bcc Fe, (001) surface plane, 9.8 Å film
functional: DFT (PBE)
remark: doubtful: it includes the strain energy of another functional's geometry
surface energy γ: 2.63 J m⁻²
measured: Fe (Im-3m): mean surface energy = 2 J/m²

Ga2Al2N3As [Cm], neutral Al vacancy (next to 4 N), 32-atom cell
functional: DFT (PBE)
DOS within ~0.4 eV of E<sub>F</sub>: 0.198 states/eV per atom

Ge7C [P-43m]
functional: DFT (r2SCAN)
Vickers hardness H<sub>V</sub> from an empirical formula: 9.154 GPa
polycrystalline longitudinal sound velocity: 5.503 km/s
polycrystalline transverse sound velocity: 3.330 km/s
Debye temperature (elastic): 405.3 K

SnVS<sub>3</sub>Se [P2<sub>1</sub>/m, No. 11]
functional: revPBE
DOS within ~0.4 eV of E<sub>F</sub>: 0.562 states/eV per atom
spin polarization around the Fermi energy: 50.64 %
largest local magnetic moment (spin contribution): 0.940 μB

MgCaGe<sub>4</sub>O<sub>10</sub> [P1, No. 1]
functional: DFT (PBE)
remark: doubtful
hole effective mass m<sub>h</sub>* harmonically averaged over directions: 3.903 mₑ

AgSbS<sub>3</sub> [C2/m, No. 12]
functional: PET-MAD-S 1.6 (machine-learned potential)
compression modulus: 15 GPa

ilmenite-type MgGeO<sub>3</sub>
functional: DFT (PBE)
remark: doubtful: the cell isn't fully relaxed
formation energy per atom: -2.02 eV/atom
measured: MgGeO3 (phase not stated): formation enthalpy = -1208.3 kJ/mol (298 K)

NdRh2Si2 [I4/mmm], neutral Nd-on-Rh antisite, 25-atom cell, from the pure elements
functional: SevenNet-l3i5 (machine-learned potential)
defect formation energy: 3.93 eV